La$_{4}$LiO$_{8}$Rh (Cmmm) | r2SCAN | electrons per atom (filled shells, La 5d) 1.2 | band centre from the valence band top (filled shells, La 5d) -2.78 eV | electrons per atom (filled shells, La 4f) 0.2 | band centre from the valence band top (filled shells, La 4f) -1.83 eV | electrons per atom (filled shells, Rh 4d) 7.2 | band centre from the valence band top (filled shells, Rh 4d) -3.02 eV
Ca$_{2}$Ni$_{5}$Zn$_{12}$ (R-3m) | r2SCAN | nearest neighbours (Ni–Zn) 2.46 Å | nearest neighbours (Ni–Ni) 2.48 Å | nearest neighbours (Ca–Ni) 2.98 Å
CHfSbZr (P-6m2) | r2SCAN | field gradient Vzz (Hf) 6.99 ×10²¹ V/m² | field gradient's asymmetry (Hf) 0.00 | quadrupole coupling size (Hf) 570 MHz | highest NQR line (Hf) 122 MHz | field gradient Vzz (Zr) 2.22 ×10²¹ V/m² | field gradient's asymmetry (Zr) 0.00
Co$_{3}$Ru (I4/mmm) | r2SCAN | resistivity times mean free path along worst axis 9.97 ×10⁻¹⁶ Ω m² | spin polarisation of current -40 %